Simulation summary

formula	symmetry	system	functional	electron work function [eV]
orthorhombic TaWS4	Pmma	two-dimensional crystal, 1 layer	optB88-vdW	6.06
In	-	(001) surface slab, about 14 Å thick, with Al for the outermost In	PBE	4.27